First-principles data

## ordered InP0.8As0.2 (11-20) (space group R3m), 8.5 Å thin film
DFT-PBE results
surface energy: 0.53 J/m²